Calculated properties

LDA+U run on MnO8Pt3, ultrathin sheet finished: E_vac − E_CBM = 6.12 eV
DFT-r2SCAN run on ordered Ga0.2Al0.8P0.2As0.8 (010) (space group Imm2), film 10.0 angstroms in thickness finished: E_vac − E_CBM = 4.34 eV
DFT-HSE06 run on ordered In0.6Ga0.4As (100) (space group C2), film 9.4 angstroms in thickness (remark: doubtful: the cells may differ in a second way, such as a distortion that only some of them made, so their differences needn't come from the stated change) finished: E_vac − E_CBM = 3.99 eV
DFT-HSE06 run on CF2N2Sr2 (11-20) (space group P-3m1), film 6.0 angstroms in thickness finished: E_vac − E_CBM = 0.99 eV
DFT-HSE06 run on ordered Cd0.2Hg0.8Te (100) (space group Imm2), film 4.6 angstroms in thickness finished: E_vac − E_CBM = 3.45 eV
HSE12 run on AlCaHSi (11-20) (space group P3m1), film 6.2 angstroms in thickness finished: E_vac − E_CBM = 3.54 eV
DFT-PBEsol run on AgC2Li (11-20) (space group P-6m2), film 9.4 angstroms in thickness finished: E_vac − E_CBM = 4.57 eV
DFT-HSE06 run on Pt3S2Se6V, rhodium replacing platinum (site 3 of 3) in a sheet, x_Rh = 11.1% finished: E_vac − E_CBM = 5.62 eV
DFT (LDA) run on MoO2Rb2S2 (001) (space group C2/c), film 4.2 angstroms in thickness finished: E_vac − E_CBM = 3.05 eV
HSEsol run on GaIn2Se2Te, ultrathin sheet (remark: doubtful) finished: E_vac − E_CBM = 3.89 eV
rSCAN run on HgKSe (001) (space group C2/m), film 7.2 angstroms in thickness finished: E_vac − E_CBM = 2.39 eV
DFT-HSE06 run on Se3Ta2 (010) (space group P21/m), film 10.1 angstroms in thickness finished: E_vac − E_CBM = 4.30 eV
DFT-HSE06 run on InSbSe3, titanium replacing indium in a sheet, 1 of 4 replaced (remark: doubtful) finished: E_vac − E_CBM = 4.81 eV
r²SCAN+D4 run on Ag2Cl3Na (100) (space group I4/mmm), film 5.8 angstroms in thickness finished: E_vac − E_CBM = 3.50 eV
DFT-PBEsol run on thortveitite-type scandium digermanate (110), film 10.3 angstroms in thickness finished: E_vac − E_CBM = 3.32 eV
DFT-r2SCAN run on ordered Hg0.2Zn0.8Te (100) (space group I-4m2), film 6.5 angstroms in thickness finished: E_vac − E_CBM = 3.63 eV
DFT-HSE06 run on HgS3Zn2 (010) (space group Fdd2), film 5.9 angstroms in thickness finished: E_vac − E_CBM = 3.60 eV
HSEsol+SOC run on Hg3S2Se (11-20) (space group P3m1), film 8.4 angstroms in thickness (remark: doubtful: the cells may differ in a second way, such as a distortion that only some of them made, so their differences needn't come from the stated change) finished: E_vac − E_CBM = 4.62 eV
rVV10 run on Bi2S2Te (space group R-3m), ultrathin sheet, 3-layer slab finished: E_vac − E_CBM = 5.26 eV
TASK run on BLaS3 (100) (space group P21/m), film 15.1 angstroms in thickness finished: E_vac − E_CBM = 3.27 eV
WC run on MgMnF4 (space group C2/c), (010) surface, 10.8 Å film finished: E_vac − E_CBM = 3.00 eV
r²SCAN+D3(BJ)-ATM run on Na2O2Sr (11-20) (space group P-3m1), film 9.4 angstroms in thickness finished: E_vac − E_CBM = 1.39 eV
r²SCAN+rVV10 run on AgBaSe3Y (110) (space group Cmcm), film 4.0 angstroms in thickness finished: E_vac − E_CBM = 3.46 eV
HSE12s run on F6LiPdRb (11-20) (space group P312), film 7.9 angstroms in thickness finished: E_vac − E_CBM = 7.44 eV
BEEF-vdW run on CdFrP (100) (space group P4/nmm), film 9.0 angstroms in thickness finished: E_vac − E_CBM = 3.01 eV
DFT-PBEsol run on KBaSb (space group F-43m), (110) surface, 8.6 Å film finished: E_vac − E_CBM = 2.40 eV
PBEsol+D3(BJ) run on ordered Cd0.8Hg0.2Se0.4Te0.6 (010) (space group R3m), film 4.5 angstroms in thickness finished: E_vac − E_CBM = 3.48 eV
DFT-r2SCAN run on WMoS2Te2, neutral S-on-Te antisite (next to 2 Mo and 1 W) in a sheet, 36-atom cell (remark: doubtful) finished: E_vac − E_CBM = 3.42 eV
HISS run on As2Mg, thin film exposing the (001) face, thickness ≈ 8 Å, Bi substituted for the outermost As finished: E_vac − E_CBM = 3.07 eV
GAM run on CsS2SeTi (100) (space group P-1), film 10.8 angstroms in thickness finished: E_vac − E_CBM = 3.85 eV
DFT-HSE06 run on OSiY (11-20) (space group R-3m), film 3.8 angstroms in thickness finished: E_vac − E_CBM = 2.99 eV
rVV10 run on ScSe3Si (space group R-3), ultrathin sheet, 4-layer slab finished: E_vac − E_CBM = 5.03 eV